Calculated properties

Q: What does r²SCAN+rVV10 give for a 3-atom Au cluster on Ru(0001) (unreacted with the surface) (remark: this method missed its lab check; the program warned about an electronic state)?
A: The energy of the heaped or upright form less the flat-lying form is 1.21 eV.

Task: estimate the PBEsol (partly with r²SCAN force constants) + T-matrix and Boltzmann transport result for carbon incorporated on the oxygen sublattice in m-HfO2 (O site with CN = 3, charge q = +4, C off-site after optimization, akin to a close interstitial–vacancy pair, carrier scattering excluded, directional avg.) (remark: the same calculation in r2SCAN missed its lab check on dopants that give free carriers; the defect's scattering is probably a little low; the host's anharmonic force constants fit less well than usual).
Answer: defect concentration for a 10% reduction in lattice thermal conductivity at 300 K 1.8e+19 cm^-3 and defect concentration for a 50% reduction in lattice thermal conductivity at 300 K 2.7e+20 cm^-3

Q: What does scalar-relativistic Hartree-Fock give for a neutral F atom interacting with a neutral Sc atom in vacuum (lowest-energy state found, separate α and β spatial orbitals) (remark: unlike r2SCAN's)?
A: The 2M_S at R = 0.35 Å is 2, the 2M_S at R = 0.6 Å is 4 and the 2M_S at R = 1 Å is 0.00.

Q: What does r2SCAN give for a Zn atom (with a share of the trapped electrons; neighbours O at 1.97, 1.97 and 2.03 Å; nearest metal In at 2.56 Å; 4.59 Å from the defect) at interstitial H (charge -1; as a hydroxyl; nearest metals Zn at 2.7 Å, In at 2.8 Å, In at 2.8 Å, In at 2.8 Å and Zn at 2.9 Å) in amorphous oxide with a metal composition of In:Ga:Zn = 5:1:3 (remark: a learned potential made the glass; it may ionize in a larger cell; metals trap two of the electrons, and in HSE06 such forms are almost never as stable as charge +1; includes a lasting rearrangement of the glass)?
A: The change in atomic-sphere s occupancy Δns (same atom, with the defect minus without) is 0.06.